Calculations on a neutral Al vacancy (VAl) (site 4 of 4) in trigonal Al4 As6 Ga1 In1 [P3m1] (48-atom supercell) with r²SCAN (remark: doubtful: the moment doesn't fit the electron count, so bands are partly filled on this k-mesh) yield a total magnetic moment per cell of 1.216 μB and a largest on-site spin moment of 0.361 μB.